First-principles data

r2SCAN on r2SCAN+rVV10 geometries run on α-cristobalite SiO2(101) with 4.9 single silanols per nm², intact adsorbed Nb(OEt)5, coverage 0.61 per nm² finished: vacuum-level shift upon adsorption (vs. the adsorbate-free surface) = -0.29 eV